crystal; space group; system; functional; remark; result
the gas-phase abstraction SiBr4 + H → SiBr3 + HBr; -; -; transition-state theory with Eckart tunneling on ωB97M-V//ωB97X-D3(BJ); -; "log10 of the bimolecular rate constant in cm³/(molecule·s) at 100 °C (high-pressure limit) -17.1; log10 of the bimolecular rate constant in cm³/(molecule·s) at 200 °C (high-pressure limit) -15.6; log10 of the bimolecular rate constant in cm³/(molecule·s) at 300 °C (high-pressure limit) -14.6; log10 of the bimolecular rate constant in cm³/(molecule·s) at 400 °C (high-pressure limit) -13.8"
single Cu adatom at an A-type step on Cu(111) with 50% Al in the edge row, at every other site; -; -; transition-state theory on PBEsol with r2SCAN+rVV10's prefactor; "the same calculation in r2SCAN+rVV10 missed its lab check on barriers; the added element's arrangement is assumed; only a scale, as the barrier is under 3 kT"; "single-path rate of terrace migration by hopping at 25 °C 2.2e+11 s⁻¹; single-path rate of terrace migration by hopping at 100 °C 3.5e+11 s⁻¹; single-path rate of terrace migration by hopping at 250 °C 5.7e+11 s⁻¹; single-path rate of terrace migration by hopping at 400 °C 7.6e+11 s⁻¹"
chlorine substituting for oxygen in amorphous indium gallium zinc oxide (In:Ga:Zn = 1:1:2); -; -; HISS; "a learned potential made the glass; not checked against measurements"; width (standard deviation) of the distribution over sites of V_O filling energies (from half a molecule of Cl₂, charge going from +2 to +1, EF = E_CBM) 0.77 eV
HfO₄Zr; Pc; Hᵢ defect, polar orthorhombic phase, Hf and Zr in alternate (001) planes, charge -1, C1 symmetry, local vibrational mode: the 3rd highest of 3; DFT (r2SCAN); -; "proportion of the vibrational mode's kinetic energy localised on the hydrogen of the defect 0.90; squared amplitude of the normalised mass-weighted eigenvector on one O atom at a distance of 2.15 Å from the defect H 0.04; squared amplitude of the normalised mass-weighted eigenvector on one O atom at a distance of 2.29 Å from the defect H 0.02"
elementary step SiH₂OC(CH₃)(CHC(CH₃)(O))* → SiHOC(CH₃)(CHC(CH₃)(O))* + H* over the Co(0001) slab; -; -; rev-vdW-DF2; the barrier may be far too high, as the path may not begin at the reactant's lowest pose; "d(Si–H) at the transition state for the bond being cleaved 2.02 Å; absolute value of the transition-state imaginary frequency, frozen slab 402 1/cm; net Bader charge of the adsorbate at the transition state -0.49 e; ΔZPE‡ (forward) -0.01 eV"
Ru (0001), bare; -; "reaction Ru(tmm)(CO)3 → Ru(tmm)(CO)2* + CO* (Ru(tmm)(CO)3 = tricarbonyl(trimethylenemethane)ruthenium) at a full inhibitor layer of aniline (bound by aniline → C6H6N* + ½ H2; 1.9 per nm²), supercell area of 1.57 nm²"; optB88-vdW//r2SCAN+rVV10; not checked against measurements; "apparent barrier (transition state vs. separated reactants) -3.06 eV; activation barrier relative to the adsorbed state 0.13 eV; shift of the transition-state energy by the inhibitor, inhibited less uninhibited surface, each at its best site 0.09 eV; reaction energy with the products still adsorbed, referenced to the separated reactants -3.37 eV"
amorphous mixed oxide of indium, gallium and zinc in the atomic proportions 3:1:2; -; "O atom (neighbours In at 2.08 Å (which has 4 O), In at 2.17 Å (5 O), In at 2.33 Å (6 O), In at 2.35 Å (5 O); 2.71 Å from the defect) at an O vacancy holding one H (charge +1; as H on metal; the missing O was bonded to 3 In and 1 Ga; nearest metals In at 2.0 Å, In at 2.2 Å, In at 2.3 Å, Ga at 2.8 Å and Zn at 3.2 Å)"; HSE06 on r2SCAN geometries; "such values missed their lab check; a learned potential made the glass"; "¹⁷O quadrupole coupling constant (C_Q) 5.27 MHz; quadrupole asymmetry parameter η 0.29"
fourth transition state in the aqueous cleavage of the Si-N bond of Si(NH2)2-NH in the ring Si(NH2)2NH(SiH2NH)2 (a cluster model of silicon nitride) by HF2⁻; -; "3 further explicit waters, etchant at 1 mol/L, associative path; at this point: Si-N breaks"; B3LYP-D4/C-PCM; -; "silicon–nitrogen separation along the bond to the leaving group 2.469 Å; magnitude of the imaginary frequency ν‡ 161 1/cm"
5-cation-layer free-standing R3 HfO₂(111) slab; -; indexed on a 5.1 × 5.1 × 5.1 Å cell, with 2 H2O taken up on each face per 44 Å² cell, faces named by its polarization as cut; LDA on r2SCAN+rVV10 geometries; "not checked against measurements; the film left that phase as it relaxed, and what it became depends on the search; sensitive to the arrangement of H"; vacuum-level shift on going from the negatively to the positively polarised face 0.00 eV
bare W(110); -; "reaction HfCl4 → HfCl3* + Cl* at a full inhibitor layer of 1,2-ethanedithiol (bound by ethanedithiol → C2H4* + 2 S* + H2; 2.0 per nm²), 1.48 nm² cell"; optB88-vdW//r2SCAN+rVV10; "not checked against measurements; the inhibitors move aside, over an unknown barrier"; reaction energy with the products still adsorbed, referenced to the separated reactants -0.92 eV
Pt (111), bare; -; "reaction Ru(tmm)(CO)3 → Ru(tmm)(CO)2* + CO* (Ru(tmm)(CO)3 = tricarbonyl(trimethylenemethane)ruthenium) at a full inhibitor layer of (dimethylamino)trimethylsilane (bound by SiMe3(NMe2) → SiC5H14N* + ½ H2; 1.8 per nm²), lateral cell area 1.67 nm², under 10 Pa of gas"; transition-state theory on optB88-vdW//r2SCAN+rVV10; "not checked against measurements; from a constrained structure, not a true saddle; the inhibitors move aside, over an unknown barrier; the top may be a constrained point on the way into the layer; with estimated vibrations"; "Arrhenius activation energy Ea with the adsorbed state as initial state, T = 250 °C 1.13 eV; log10 of the forward rate constant from the adsorbed state (s⁻¹) at 250 °C 1.2; log kb (base 10, backward reaction, s⁻¹) at 250 °C -8.8; base-10 logarithm of the reactive sticking coefficient, 250 °C -11.2"
amorphous form of InGaZnO₄; -; "Zn atom (bonded to 4 O; 3.12 Å from the defect) at an O vacancy (charge 0; the missing O was bonded to 2 In and 1 Zn; nearest metals Zn at 1.7 Å, In at 1.8 Å, In at 2.2 Å, Zn at 2.7 Å and Zn at 3.1 Å)"; DFT (r2SCAN); "not checked against measurements; a learned potential made the glass; with the core hole its sign may differ"; "initial-state contribution to the Zn 1s binding energy shift from the average over Zn atoms in the defect-free film -0.28 eV; initial-state Zn 1s core-level binding energy shift relative to the same atom in the defect-free structure 0.07 eV"